Compound, Space group, System, Method, Remark, Result
Ba2H3I, P-3m1, "(10-11) surface, ending in half a plane of H over H and Ba2I, from the bulk band edges", r2SCAN meta-GGA, -, ionisation energy 4.26 eV
Ag2CdSnS4, I-42m, Cd on Sn's site, r2SCAN+rVV10 with HSE06 band edges, -, number of unpaired electrons in the 0 charge state 2; number of unpaired electrons in the -1 charge state 1; number of unpaired electrons in the -2 charge state 0.00
polar orthorhombic hafnium dioxide, -, "aluminum diffusing interstitially, singly positive", RPA+ on r2SCAN's orbitals, this method missed its lab check, E_mig for diffusion along [0 0 1] 2.10 eV
tin(IV) iodate, "P-1, #2", antimony replacing tin, HSE06 hybrid DFT, -, E(−1/+1) - E_VBM 2.94 eV; E_CBM - E(−1/+1) 1.27 eV
V2O3(SeO4)2, "C2/c, #15", -, r2SCAN with HSE06 band edges, -, n-type doping limit below the CBM 0.60 eV
Sc3Ag4, I4/mmm, "(101) surface, ending in half a plane of Sc over Ag and Sc", r2SCAN meta-GGA, -, displacement of surface scandium atoms away from the middle of the slab -0.16 angstrom
double perovskite LiLa2SbO6, -, "(10-1) facet, O-terminated, with O beneath", r2SCAN meta-GGA, -, occupied surface-state energy referenced to the valence band top 0.14 eV; lowest empty surface level below the bottom of the conduction band 0.95 eV; isotropic surface stress f (tensile positive) 0.7 N/m
Al7C3N3, "P63mc, #186", "neutral carbon vacancy, site 2a at 0 0 0.06, C-rich", r2SCAN meta-GGA, -, formation energy without structural relaxation 1.81 eV
monoclinic wolframite scandium niobate, -, scandium self-interstitial, r2SCAN with HSE06 band edges, -, number of unpaired electrons in the +3 charge state 0.00; number of unpaired electrons in the +2 charge state 1; number of unpaired electrons in the +1 charge state 2; number of unpaired electrons in the 0 charge state 1; number of unpaired electrons in the -1 charge state 0.00
strontium disulfide, "I4/mcm, #140", "nitrogen replacing sulfur, in the growth that favours it most", r2SCAN with HSE06 band edges, -, formation energy ΔE_f with the Fermi level at the center of the bandgap 3.95 eV
zinc(II) oxide, -, fluorine replacing oxygen next to chlorine replacing oxygen, HSE06 hybrid DFT, shallow levels aren't counted, only stable charge state 2 e
CeHf7O16, "P-1, #2", "(11-3) facet, terminated by 4 O, with 4 O and 3 O beneath, from the bulk band edges", r2SCAN meta-GGA, -, ionisation energy 7.07 eV
BaTi4O9, Pmmn, interstitial Ti, r2SCAN with HSE06 band edges, further charges may be stable, "zero-phonon energy for hole capture at a centre of charge +3 3.21 eV; relaxation energy E_rel (hole capture, initial charge +3) 0.84 eV; avg. phonon energy (h⁺ capture at q = +3) 77 meV; Huang–Rhys factor (lower bound) for hole capture in the +3 charge state 11.0; classical activation barrier to radiationless hole capture at a centre of charge +3 1.66 eV; emission peak energy for radiative hole capture in charge state +3 2.37 eV"
ferric titanate, "C2/c, #15", "(11-2) facet, O-terminated, with O beneath", r2SCAN+U, -, displacement of surface oxygen atoms away from the middle of the slab -0.10 angstrom
Sr2Bi2O2S3, "C2/m, #12", nitrogen replacing oxygen, r2SCAN with HSE06 band edges, -, "ZPL (e⁻ capture at q = 0) 1.51 eV; relaxation energy for electron capture in charge state 0 0.65 eV; average phonon energy for electron capture in charge state 0 28 meV; S (Huang–Rhys, lower bound) for e⁻ capture at q = 0 23.3; classical barrier for nonradiative electron capture in the 0 charge state 0.29 eV; photoluminescence peak energy for radiative recombination of a conduction-band electron with the defect in charge state 0 0.87 eV"
boron carbide, "Cm, #8", "phosphorus replacing carbon, site 2a at 0.2 0 0.99", HSE06 hybrid DFT, -, E(−1/+1) - E_VBM 3.06 eV; E_CBM - E(−1/+1) 0.73 eV
copper germanate, "R-3, #148", "V_Cu migration, ion charge: 2, path: the easiest", r2SCAN on a learned potential's paths, -, migration energy 1.94 eV
Bi2O2(C4O4), C2/m, -, r2SCAN+rVV10, -, exfoliation energy per unit area 30.5 meV/Å²; per-atom exfoliation energy 86 meV/atom; ionization potential (IP) of the isolated layer 5.17 eV
ordered Mg0.5Cd0.5Te, "I-42d, #122", electron trapped by its own lattice distortion, r2SCAN+rVV10, no self-trapped carrier was found, self-trapping energy 0.00 eV
baddeleyite (zirconium oxide), -, interstitial molybdenum atom, DD-RSH-CAM, further charges may be stable, "zero-phonon energy for hole capture at a centre of charge +2 3.46 eV; relaxation energy E_rel (hole capture, initial charge +2) 1.19 eV; emission peak energy for radiative hole capture in charge state +2 2.27 eV; emission FWHM at 300 K for hole capture in charge state +2 0.70 eV"
Ag3MnBr8, C2/m, -, r2SCAN+U+rVV10, -, exfoliation energy per unit area 15.7 meV/Å²; per-atom exfoliation energy 70 meV/atom; density of states D(E_F) of the free-standing layer 0.45 per eV per atom; work function W of the 2D sheet 6.59 eV
Gd5Y3O12, "I212121, #24", "(101) facet, GdO2-terminated, with Y2O beneath, from the bulk band edges", r2SCAN meta-GGA, -, ionisation energy 5.02 eV
CaTe2O5, "P21/c, #14", "fluorine replacing oxygen, site 4e at 0.48 0.61 0.09", r2SCAN with HSE06 band edges, further charges may be stable, emission FWHM at 300 K for hole capture in charge state -1 0.65 eV
ZnGeAsP, "Cc, #9", "antisite arsenic on the phosphorus sublattice, in the growth that favours it most", r2SCAN with HSE06 band edges, -, "E_f(q = 0, E_F = E_VBM) 0.04 eV"